Calculated properties

[rVV10] Sn4GeSe10 (space group C2/m): bulk modulus = 35 GPa
[r2SCAN+rVV10] Nb2Li6PO6 (space group P1), two dopants in close proximity (remark: doubtful: the reference from which the result counts may be unsound): interaction energy of the pair (negative for attraction) = -0.238 eV
[r2SCAN] NiCoZrHf (space group Amm2), (1 1 0) facet, 7.6-Å-thick slab: surface energy = 1.97 J/m²
[PBEsol] Ga9Ag3Sr (space group P-1), neutral gallium vacancy defect (5-fold site), supercell size: 26 atoms, reference: pure elements (remark: doubtful: a label or description may not fit the structure that was computed): formation energy = 0.46 eV
[HSE06] HfTiN (space group P3m1), (11-20) surface, 15.5 Å film: density of states within about 0.2 eV of the Fermi level = 0.490 states/eV per atom
[r2SCAN] CaNiCN (space group P4/nmm): lattice constant a = 3.441 Å, lattice constant c = 7.422 Å, density = 4.715 g/cm³, mean distance to the nearest neighbour = 1.789 Å, shortest distance between two atoms = 1.325 Å
[r2SCAN] Pd3TiZr2GeSi2 (space group Imm2): density = 6.870 g/cm³, mean distance to the nearest neighbour = 2.560 Å, lattice constant a = 4.257 Å, lattice constant b = 12.78 Å, lattice constant c = 6.028 Å, mean distance from Ti to its 4 nearest neighbours = 2.541 Å
[HSE06+D3] TlOCl (space group Pmmn): lattice constant a = 3.682 Å, lattice constant b = 4.162 Å, lattice constant c = 8.345 Å, density = 6.645 g/cm³, mean distance to the nearest neighbour = 2.326 Å, mean spacing of the layers = 8.345 Å
[WC] Ni2Mo, film with its surfaces parallel to the (001) planes, thickness ≈ 8 Å, indexed as {0001} in the underlying hexagonal cell, Pt substituted for the outermost Ni: calculated band gap = 0.00 eV
[HSE06] LaMn3Ge2 (space group P63/mmc), (10-10) surface, 3.5 Å film: density of states within about 0.2 eV of the Fermi level = 0.453 states/eV per atom, spin polarisation near the Fermi level = -8.94 %, largest spin moment on one atom = 4.351 μB
[LDA] MnP-type PdGe (space group Pnma): density of states within about 0.4 eV of the Fermi level = 0.289 states/eV per atom
[LDA] ordered Mg0.5Zn0.5Se (space group Cm), neutral magnesium vacancy defect (site 2 of 2), +0.8% equibiaxial strain in (10-10) ∥ cubic {211}, supercell size: 32 atoms, pure elemental reservoirs (remark: doubtful: it includes the strain energy of another functional's geometry): formation energy = 5.04 eV